crystal; space group; case; method; remark; energy relative to the P63/mmc structure [meV/atom]
BN; Fm-3m; -; non-SCC DFTB+LJ (tight binding); doubtful: it includes the strain energy of another functional's geometry; 2892
hexagonal HfN; No. 194; started as NiAs type; r2SCAN; doubtful: it includes the strain energy of another functional's geometry; 327.6
B1 GeC; -; -; PBE+D3(BJ); doubtful; 260.1
GaS; R-3m; -; SevenNet-0+D3(BJ) (machine-learned potential); -; 2.50
hexagonal BP; No. 187; -; SevenNet-l3i5 (machine-learned potential); doubtful: it includes the strain energy of another functional's geometry; 45.87
C; Fd-3m; -; LDA; -; -17.46
hexagonal ZrN; No. 187; -; PET-OMat-S (machine-learned potential); -; 336.3
tetragonal Cu; No. 139; -; PBE+D3(BJ); doubtful: it includes the strain energy of another functional's geometry; 36.78